Ca2I6Sn (P-31m) by r2SCAN+rVV10 shifted to the HSE06 gap => long-wavelength index of refraction 2.18, high-frequency dielectric constant 4.74, refractive index at a wavelength of 589 nm 2.31, optical anisotropy Δn in the long-wavelength limit 0.047, 589 nm birefringence 0.058, V-number 12
AgF6Sr (R-3m) by r2SCAN => magnon bandwidth 331 meV
TiZr3 (Pmmn) by r2SCAN => hyperbolic spectral bandwidth Δ(ħω) 0.00 eV, mean interband ε″ (800–2500 nm) 50
HfTi2Ni2Pd2As4 (Pm) by r2SCAN => Pd 4d orbital occupancy per atom 9.2, DOS-weighted average of E − EF over occupied Pd 4d states -3.78 eV, As 4s orbital occupancy per atom 1.6, DOS-weighted average of E − EF over occupied As 4s states -12.22 eV, As 4p orbital occupancy per atom 3.8, DOS-weighted average of E − EF over occupied As 4p states -4.39 eV